Calculated properties

crystal  space group  case  theory  remark  result
Si4O5N2 on Si(001)  -  Si atom (bonded to 1 H at 1.49 Å, 1 O at 1.63 Å and 2 Si at 2.32 to 2.36 Å; bonded to the added H; 1.1 Å into the Si from the interface) at a regular Si-Si bond with added 2 H (charge 0; 1.0 Å into the Si from the interface) in a stack  r²SCAN ΔSCF on HSE06 geometries  atoms' shifts narrowly missed their lab check; one small model of the interface; a bond of the stack has broken; the frozen core made Si's shifts 12% too large in test molecules  Si 2p chemical shift relative to the same atom in the absence of the defect 0.00 eV
HfO2 with an interfacial layer of SiO2 on Si0.75Ge0.25(001) strained to match silicon  -  Si atom (bonded to 1 H at 1.55 Å, 2 Si at 2.36 to 2.38 Å and 1 P at 2.37 Å; bonded to the added H and P; 1.3 Å into the Si0.75Ge0.25 from the Si0.75Ge0.25/SiO2 interface at the channel's upper face) at P on Si's site with added H (charge 0; 1.9 Å into the Si0.75Ge0.25 from the Si0.75Ge0.25/SiO2 interface at the channel's upper face) in a stack  HSE06 ΔSCF  atoms' shifts narrowly missed their lab check; one small model of the interface; the alloy is an ordered stand-in; the frozen core made Si's shifts 12% too large in test molecules  Si 2p binding energy minus its average over interior sites of the Si0.75Ge0.25 without the defect 0.33 eV
SiO2 on (001)-oriented Si with 1.5% compressive biaxial strain applied  -  Si atom (bonded to 3 Si at 2.34 to 2.40 Å; 3.5 Å from the defect's centre; 7.6 Å into the Si from the interface) at a Si vacancy (charge -2; 7.7 Å into the Si from the interface) in a stack  HSE06 ΔSCF  atoms' shifts narrowly missed their lab check; one small model of the interface; the frozen core made Si's shifts 12% too large in test molecules  Si 2p chemical shift relative to the same atom in the absence of the defect -1.07 eV
SiO2/4H-SiC structure (polar faces) after nitridation  -  Si atom (bonded to 3 O at 1.65 to 1.69 Å and 1 Si at 2.56 Å; 1.4 Å from the defect's centre; 5.6 Å into the amorphous SiO2 from the interface at the Si face (0001) of 4H-SiC) at an O vacancy (charge 0; 5.4 Å into the amorphous SiO2 from the interface at the C face (000-1) of 4H-SiC) in a stack  HSE06 ΔSCF  atoms' shifts narrowly missed their lab check; one small model of the interface; the frozen core made Si's shifts 12% too large in test molecules; includes this model's interface dipole  Si 2p XPS chemical shift from the mean binding energy in the defect-free 4H-SiC interior 2.54 eV
Si3N4/Al0.25Ga0.75N (polar faces)  -  Si atom (bonded to 4 N at 1.70 to 1.78 Å; 3.4 Å from the defect's centre; 3.2 Å into the amorphous Si3N4 from the interface at the N face (000-1) of Al0.25Ga0.75N) at an N vacancy (charge +1; 4.0 Å into the amorphous Si3N4 from the interface at the N face (000-1) of Al0.25Ga0.75N) in a stack  PBEsol ΔSCF on HSE06 geometries  atoms' shifts narrowly missed their lab check; one small model of the interface; the frozen core made Si's shifts 12% too large in test molecules  Si 2p chemical shift relative to the same atom in the absence of the defect 0.94 eV; Si 2p chemical shift due to initial-state effects, relative to the same atom in the defect-free system 1.05 eV; final-state relaxation contribution to the Si 2p BE shift vs. the same atom with no defect -0.11 eV
4H-SiC  P6_3mc, hexagonal  pair made of a C interstitial and a Mg dopant on a Si site, 4H polytype, charge -2, on the Si site with 4 C at 1.88 to 1.89 Å and the C site with 4 Si at 1.88 to 1.90 Å, atom: Si with 5 C at 1.85 to 1.94 Å, 1.9 Å from the defect  PBEsol ΔSCF on r²SCAN geometries  such values missed their lab check; the frozen core may make Si's shifts 10 to 20% too large  Si 2p core-level shift relative to the same site in the perfect crystal -1.06 eV; Si 2p XPS chemical shift vs. the mean of all silicon sites in the defect-free crystal -1.04 eV